First-principles data

rutile-type RuO2, (110) facet, film 15.8 angstroms in thickness
functional: r2SCAN
nearest-neighbor distance averaged over all atoms: 1.922 angstrom
vertical distance between the film's topmost and bottommost nuclei: 15.04 angstrom
closest atom–atom distance: 1.858 angstrom

CdHg2STe2 in Imm2, No. 44
functional: HISS+SOC
calculated direct band gap: 0.374 eV

Ti2TaAl9 in P-1, No. 2, Cd substitutional on Al (Cd_Al) (site 3 of 4), sublattice concentration 1/18
functional: HSE06
N(E) within ~0.4 eV of EF: 0.301 states/eV per atom

Ga3N2P in Cm, Si substituting for N (site 3 of 4), 1 in 12
functional: r2SCAN0
remark: doubtful
calculated max. energy gap near EF: 1.252 eV
calculated HOMO-LUMO gap: 1.252 eV

YNbSi in P4/nmm, (100) surface, 11.9 Å film
functional: r2SCAN+D3(BJ)
vacuum work function: 3.69 eV

Cu5Al2Si in I4/mmm, No. 139, (100) facet, film 7.5 angstroms in thickness
functional: LDA
calculated band-gap energy: 0.00 eV

W2CrS4Se2 in P3m1, neutral Cr interstitial, 36-atom cell, from the pure elements
functional: r2SCAN+rVV10
remark: doubtful: the cells may be in different spin or electronic states, so their differences needn't come from the stated change
formation energy E_f: 0.83 eV

CdHgZnTe3 in P3m1, No. 156, Ga substitutional on Zn (Ga_Zn) (site 2 of 2), sublattice concentration 1/8
functional: PBEsol
substitution energy E_sub: 0.65 eV

Heusler ZrCo2Al, (110) facet, film 10.6 angstroms in thickness
functional: PBEsol
E_surf: 2.09 J/m^2

Sr2GeAsSb in P-1, No. 2, (100) facet, film 13.5 angstroms in thickness
functional: HISS+SOC
calculated band-gap energy: 0.97 eV

Pt3Ag5 in R-3m, No. 166, neutral vacant Pt site (Vac_Pt), 32 atoms per supercell
functional: vdW-DF2
N(E) within ~0.4 eV of EF: 0.432 states/eV per atom

Hf2Nb2TiC5 in R3m, No. 160, Mn substitutional on Ti (Mn_Ti), sublattice concentration 1/4
functional: r2SCAN
remark: doubtful
N(E) within ~0.4 eV of EF: 0.277 states/eV per atom
net spin magnetic moment per cell: 2.278 μ_B
highest spin moment of any atom: 2.700 μ_B